Calculations on AuCa2 (#139) with SCAN (remark: doubtful) yield a density of states within about 0.2 eV of the Fermi level of 0.699 states/eV per atom and a mean Fermi velocity of 5.170 10⁵ m/s.
Calculations on B2 ruthenium monoaluminide (#221) (-4.5% [111] uniaxial strain, lateral dimensions fixed) with r²SCAN-L yield a density of states within about 0.2 eV of the Fermi level of 0.746 states/eV per atom, a mean Fermi velocity of 5.738 10⁵ m/s, a Drude plasma energy (mean over directions) of 7.982 eV, a Drude plasma energy (in the basal plane) of 7.936 eV, a Drude plasma energy (along c) of 8.074 eV and a resistivity times mean free path, ρλ (mean over directions) of 5.517 10⁻¹⁶ Ω m².